At the r2SCAN level, diffusion of the interstitial N along the coincidence interface of tetragonal MoSi2(110) with N-terminated wurtzite AlN(000-1) (periodic interface cell with 4:9 surface cells, 0.1° between the lattices, AlN strain -2.8% × -3.1%) (remark: this method missed its lab check; an idealized interface) shows an energy of the defect at the boundary minus that of the same defect in bulk MoSi₂ of -3.89 eV.
At the ωB97M-V//ωB97X-D3(BJ) level, the gas-phase dissociative ionization e⁻ + Ti(vinyl)(NMe2)3 → Ti(NMe2)3 + C2H3⁺ + 2 e⁻ (remark: not checked against measurements) shows a thermodynamic threshold (T = 0 K) of 11.54 eV.
According to DD-RSH-CAM, Ag_Ti in rhombohedral BaO₃Ti has a luminescence band width at room temperature for capture of an electron by the defect with charge -2 of 0.74 eV.
At the r2SCAN+rVV10 level, the etch step (*Si)CH3 → *SiH + CH2(g) (CH2 leaving; once the site has reacted with 2 H2) on H-terminated 4H-SiC(0001̄) (one H per surface C atom) (A_cell = 0.98 nm²) (remark: may include the relief of strain in an etched pit; on the hexagonally stacked one of this polytype's two terraces) shows a highest occupied energy level of the slab relative to vacuum after the reaction step and removal of any gaseous product of -4.24 eV, a lowest unoccupied orbital energy ε_LUMO of the slab relative to E_vac (post-step, any volatile product removed) of -1.43 eV and a change in outward dipole moment per cell after the reaction step and removal of any gaseous product, relative to the surface before the step of 0.01 e Å.
At the r2SCAN ΔSCF on r2SCAN+rVV10 geometries level, a surface Zr atom (bonded to 4 O, and to Cl of the adsorbate; 0.5 Å below the adsorbate-free surface's top heavy atom) beside reacted MoO2Cl2 (split into ClMoO2 (on O and Zr) and Cl (on Zr)) on clean monoclinic ZrO₂(001) surface (areal coverage of 0.93 per square nanometer) (remark: its lab check passed, but had no case like this; the surface is metastable, as it has a lower form; other products may be lower; less sure for a transition metal in a compound) shows a ΔBE(Zr 3d5/2) vs. the substrate peak of 0.10 eV, a Zr 3d5/2 XPS shift due to initial-state effects, measured from the substrate's own peak of -0.02 eV and a Zr 3d5/2 XPS shift due to final-state effects, measured from the substrate's own peak of 0.12 eV.
At the LAK on r2SCAN geometries level, an O atom (bonded to 1 Ga and 2 Zn; 2.72 Å from the defect) at an O vacancy with one H 2.9 Å away (charge -1; as H on metal; the missing O was bonded to 3 Ga; the metals nearest to the vacant site are Ga at 1.5 Å, Ga at 1.6 Å, Ga at 2.1 Å, Ga at 3.1 Å and Ga at 3.5 Å) in amorphous Ga-Zn mixed oxide with a molar Ga-to-Zn ratio of 5:1 (remark: such values missed their lab check; a learned potential made the glass; metals trap two of the electrons) shows a ¹⁷O quadrupole coupling C_Q (eQV_zz/h) of 5.06 MHz.
According to rev-vdW-DF2//r2SCAN+rVV10, the reaction Hf-N-H* + TiCl4 → Hf-N-TiCl3* + HCl (next cycle's ligand exchange; following N-H* + HfCl4 → N-HfCl3* + HCl and then N-HfCl3* + NH3 → N-HfCl2(NH2)* + HCl and then N-HfCl2(NH2)* + NH3 → N-HfCl(NH2)2* + HCl and then N-HfCl(NH2)2* + NH3 → N-Hf(NH2)3* + HCl; the grafted Hf is bonded to one N and two NH2 of the surface) on β-Si₃N₄(0001) terminated with 6.0 NH₂ and 6.0 NH groups per nm² (in-plane supercell area 1.50 nm²) (remark: r2SCAN+rVV10 missed its lab check on barriers; a higher saddle may lie on the way; a lower path may exist; the saddle covers only a later part of the step; the saddle may be that of another motion) has an activation barrier relative to the start of the reaction pathway of 0.95 eV, a transition-state energy relative to the separated reactants of -1.02 eV and an E_a,overall incl. desorption (largest energy increase from any state to a later one) of 1.26 eV.
According to TASK, C_O with added H near the a-SiO₂/a-InGaZnO₄ interface (z = 2.5 Å into amorphous InGaZnO₄, with z = 0 at interface 2) (remark: one site in one model; one charge is only metastable; the glass itself may hold the carrier; the passivant doesn't stay bonded at the defect; includes a wider rearrangement of the stack; an unsure charge correction; its depth differs with its charge; the same calculation in HSE06 missed its lab check) has a Fermi level above the amorphous InGaZnO₄ VBM at which charge states +5 and +4 have equal formation energy of 2.55 eV.
According to HSE06, Rhᵢ in c-Si (charge +1, spin 1, about Td symmetry, nucleus: Si with 4 Si at 2.35 Å, 4.75 Å from the atom with the most spin, mean of 4 alike) has a spin-up minus spin-down electron count in the atom's Voronoi cell of -0.001 electrons.
According to r2SCAN, an O atom (bonded to 3 In and 1 Zn; 3.46 Å from the defect) at an O vacancy (charge +2; the missing O was bonded to 4 In; nearest metals In at 2.1 Å, In at 2.3 Å, In at 2.5 Å, In at 2.6 Å and In at 3.3 Å) in amorphous In-Zn mixed oxide with a molar In-to-Zn ratio of 2:1 (remark: not checked against measurements; a learned potential made the glass; without the cell's charged background, about 0.2 eV higher per unit of positive charge; with the core hole its sign may differ) has an initial-state O 1s core-level binding energy shift relative to the O average in the defect-free film of 0.17 eV and an initial-state contribution to the O 1s binding energy shift, referenced to the same atom with no defect present of 0.20 eV.
According to r2SCAN with a full core hole, an O atom (neighbours In at 2.13 Å (which has 6 O), In at 2.19 Å (6 O), In at 2.25 Å (6 O), In at 2.28 Å (6 O)) in amorphous In2O3 (defect-free, quenched sample 7, 1 eV broadening, energy scale calibrated to ZnO's measured peak) (remark: not checked against measurements; a learned potential made the glass) has a maximum cross-section σ_max of the 1st of 2 O K-edge absorption peaks of 0.95 Mb and an O K-edge absorption cross section at the 2nd of 2 peaks of 1.15 Mb.
According to ωB97M-V//ωB97X-D3(BJ), gaseous W(CO)5(PMe3) (name: pentacarbonyl(trimethylphosphine)tungsten) (remark: not checked against measurements; more diffuse functions might bind the anion more) has an EA_ad of 0.01 eV and a vertical detachment energy of the anion of 0.09 eV.
At the PBE0-D3(BJ)/SMD//B3LYP-D4 level, the aqueous HF plus H₃O⁺ etching step breaking the Si-O bond of Si(OH)₃-OSi(CH₃)₃ (silylated oxide or low-k film cluster model) (3 extra explicit H2O, [preassociated etchant] = 1 M, associative mechanism) (remark: this method missed its lab check) shows an overall free-energy barrier ΔG‡ (25 °C, largest climb from the reactants or any earlier minimum) of 66.5 kJ/mol and a lg(k/s⁻¹) per bond from Eyring theory at 25 °C and c(preassociated etchant) = 1 mol/L of 1.2.
According to optB86b-vdW on r2SCAN geometries, Inᵢ migration in hexagonal NV in P6̄m2, hexagonal (remark: not checked against measurements) has a migration barrier within the (001) plane of 1.94 eV, a barrier to long-range 3D migration of 2.70 eV and a highest saddle-point energy along the In diffusion path relative to bulk In of 17.41 eV.
At the HSE06 on r2SCAN geometries level, an O atom (bonded to 2 Ga and 1 Zn; 3.44 Å from the defect) at interstitial H (charge -1; as H on metal; nearest metals Zn at 1.7 Å, Zn at 1.7 Å, Ga at 2.9 Å, Zn at 3.1 Å and Ga at 3.4 Å) in amorphous In-Ga-Zn oxide (In:Ga:Zn = 1:3:6) (remark: such values missed their lab check; a learned potential made the glass; usually not the lowest form at this charge) shows a ¹⁷O quadrupole coupling C_Q (eQV_zz/h) of 5.64 MHz.
At the ωB97M-V/SMD//B3LYP-D4 level, the aqueous cleavage of the Si-O bond of Si(CH3)3-OH (a cluster model of a low-k organosilicate) by OH⁻ (1 M etchant, 3 more waters treated explicitly, associative channel) (remark: this method missed its lab check) shows an E_el(reactant complex) − E_el(separated reactants) of -55.4 kJ/mol, a ΔE‡_el (separated reactants → TS1, Si-O bond formation) of 8.5 kJ/mol, an electronic energy ΔE of the addition intermediate referenced to the free reactants of -0.8 kJ/mol, a ΔE(TS2, Si–O cleavage) relative to separated reactants of 6.3 kJ/mol and a ΔE_el(separated reactants → product complex) of -54.6 kJ/mol.
At the r2SCAN+rVV10 level, HfCp(NMe2)3 adsorbed on fluorinated rutile SnO2(110), with 4.7 terminal F and 4.7 bridging F per nm² (coverage 0.78 per nm², reacted: its Hf on 2 F, rearranged, and in the adsorbate 5 Hf-C bonds opened and 1 C-N bond formed) (remark: not checked against measurements; electrons probably enter the slab's conduction band, so it's sensitive to the cell and method; depends on the slab's thickness; other products may be lower) shows a reactive adsorption energy from the gas (negative if exothermic) of -3.05 eV.
According to PBEsol on rescaled r2SCAN geometries, a freestanding 1.75-nm-thick (001)-oriented thin film of orthorhombic Ni₂Si in Pnma, orthorhombic (30 atomic layers, Ni termination top and bottom, bulk-truncated d_12(Ni–Si) = 0.64 Å) (remark: this method missed its lab check on elements' work functions) has a Φ of 4.77 eV.
At the r2SCAN ΔSCF on HSE06 geometries level, an added F atom (bonded to 2 Ga at 1.93 to 1.99 Å with an angle of 102°; 2.2 Å into the amorphous InGa3Zn2O8 from the interface) at an O vacancy with added 2 F (charge 0; 2.4 Å into the amorphous InGa3Zn2O8 from the interface) in a stack of amorphous HfO2 on amorphous InGa3Zn2O8 (remark: atoms' shifts narrowly missed their lab check; one small model of the interface) shows a F 1s peak position (binding energy, amorphous InGa₃Zn₂O₈ VBM at zero, calibrated to one experimental peak) of 683.22 eV.
According to PBEsol ΔSCF on r2SCAN+rVV10 geometries, a Ni atom (in C3NiO3; bonded to 3 C, and to 3 Pt of the surface) of the adsorbed product of the step Ni(CO)4 → Ni(CO)3* + CO* on bare (111)-oriented platinum surface (areal coverage of 0.94 per square nanometer) (remark: its lab check passed, but had no case like this; the program warned about the relaxation's electronic state; its calibration, in a metal, may not carry over; the product may have lower forms; less sure for a transition metal in a compound) has a binding energy of the Ni 2p3/2 photoemission line (zero at the Fermi level, calibrated using one measured line) of 853.27 eV.
At the RPBE-D3//r2SCAN+rVV10 level, Sn(NMe2)4 adsorbed on aminated monoclinic HfO2(001), with 3.8 bridging NH2 and 3.8 bridging OH per nm² (coverage 0.95 per nm², reacted: SnC8H25N4 (with H from the surface, on Hf and N)) (remark: not checked against measurements; the surface is metastable, as it has a lower form; other products may be lower) shows a reactive adsorption energy from the gas (negative if exothermic) of -1.31 eV.
At the r2SCAN-D4/SMD//B3LYP-D4 level, aqueous Si-Br bond hydrolysis in the halogen-etched Si model cluster Si(SiH₃)₃-Br (pure water, 2 explicit water molecules added, via the associative pathway) (remark: this method missed its lab check; rough, as its top isn't a saddle) shows an overall free-energy barrier ΔG‡ (25 °C, largest climb from the reactants or any earlier minimum) of 26.8 kJ/mol and a base-10 logarithm of the per-bond Eyring rate (s⁻¹) in neat water at 25 °C of 8.1.
According to transition-state theory with Eckart tunneling on ωB97M-V//ωB97X-D3(BJ), the gas-phase reaction Al(CH3CH(CH3)O)(CH3)2 + SiF(OSiH3)3 → Al(CH3CH(CH3)O)(CH3)F + Si(CH3)(OSiH3)3 (second reactant: a molecular model of a fluoride; surface modeled: silica) (remark: not checked against measurements; a lower saddle may exist) has a base-10 logarithm of the limiting high-pressure rate constant k_∞ in cm³ molecule⁻¹ s⁻¹ at 100 °C of -25.1, a base-10 logarithm of the limiting high-pressure rate constant k_∞ in cm³ molecule⁻¹ s⁻¹ at 200 °C of -23.6, a base-10 logarithm of the limiting high-pressure rate constant k_∞ in cm³ molecule⁻¹ s⁻¹ at 300 °C of -22.6 and a base-10 logarithm of the limiting high-pressure rate constant k_∞ in cm³ molecule⁻¹ s⁻¹ at 400 °C of -21.9.
According to r2SCAN, an O atom (bonded to 2 In, 1 Ga and 1 Zn; 2.57 Å from the defect) at an O vacancy (charge +2; the missing O was bonded to 3 In and 1 Ga; nearest metals In at 2.0 Å, In at 2.2 Å, Ga at 2.4 Å, In at 2.8 Å and Zn at 3.6 Å) in low-density amorphous structure of InGaZnO₄ at 4.75 grams per cubic centimetre (remark: such values missed their lab check; a learned potential made the glass; includes a lasting rearrangement of the glass; the sign means little, as η is near 1) has a ¹⁷O quadrupole coupling C_Q (eQV_zz/h) of 1.93 MHz and a quadrupolar asymmetry of 0.93.
According to HSE06, a near-interface Si vacancy with added H at Si₂N₂O on Si(001) (distance from interface 1 into the Si: 3.5 Å) (remark: one site in one model; this method missed its lab check) has a Fermi-contact term A_iso for Si-29, atom of highest spin density, q = -2 of -508.0 MHz.
According to HSE06, I_As in tetragonal ordered AlSb₀.₅As₀.₅ in P4̄m2, tetragonal (chemically ordered alloy, elemental reservoirs (Δμ_i = 0 for all species)) (remark: not checked against measurements) has a defect formation enthalpy with the Fermi energy at midgap of 1.69 eV, a preferred defect charge q with the electron chemical potential at mid-gap of 2 e and an E_form at the VBM (q = +2) of 0.35 eV.
According to rev-vdW-DF2 on r2SCAN+rVV10 geometries, the reaction Zn-O + H2O → Zn-OH + H-O of one molecule with one Zn-O bond in amorphous ZnSnO3 (at one 2.06 Å bond picked as typical, with the attacked Zn bonded to 5 O, and the leaving O to 2 Sn and 2 Zn at angles of 104°, 109° and 110° to the bond) (remark: barely checked against measurements; a learned potential made the glass; other bonds change too; probably about 0.2 eV too low, to judge by coupled cluster on molecules; the search is unsure in glasses with a metal; the highest of 2 saddles; the H passes by way of another atom; a higher saddle may lie on the way) has an E_TS − E(lowest state of the molecule beside the bond) of 0.32 eV.
At the r2SCAN-D4//ωB97X-D3(BJ) level, the gas-phase dissociative electron attachment e⁻ + LaCp2(SiH3) → LaCp(SiH3)⁻ + Cp (remark: not checked against measurements; a ground state's spin is unsure) shows a thermodynamic threshold (T = 0 K) of 3.33 eV.
At the r2SCAN level, a Zn atom (bonded to 4 O; 3.20 Å from the defect) at two interstitial H from a split H2 (charge 0; as one H on metal and a hydroxyl; the metals nearest to either H are Zn at 1.7 Å, Zn at 1.8 Å, Zn at 2.2 Å, In at 2.6 Å and In at 2.8 Å) in amorphous 2:1:3 indium-gallium-zinc oxide (remark: such values missed their lab check; a learned potential made the glass) shows a zinc-67 quadrupolar coupling C_Q of 18.2 MHz and a quadrupolar asymmetry of 0.88.
According to RPBE//r2SCAN+rVV10, the etch step (*O)2SiF2 + HF(g) + MeOH(g) → (*O)SiF3 + *OH + CH3OH(g) (HF breaking the Si-O back bond, with MeOH as the proton's relay) on (0001)-oriented α-quartz (SiO₂) with 9.7 × 10¹⁴ geminal surface hydroxyls per cm² (A_cell = 1.44 nm²) (remark: not checked against measurements; a better way to the gas may need less) has an energy required to desorb the volatile reaction product of -0.08 eV.
At the r2SCAN+rVV10 level, an individual tantalum atom on a bare (0001)-oriented alpha-Al₂O₃ substrate (remark: this method missed its lab check on barriers; assumes that the spin changes freely along the path) shows a lowest hopping diffusion barrier of 1.237 eV.
According to r2SCAN on HSE06 geometries, Pt_Ge in diamond-cubic Ge (at the measured lattice, charge -1, spin 1/2, about Cs symmetry, nucleus: Ge with 4 Ge at 2.45 to 2.49 Å, 3.85 Å from the atom with the most spin, mean of 2 alike) (remark: sensitive to the k-mesh) has a spin-up minus spin-down electron count in the atom's Voronoi cell of 0.019 electrons.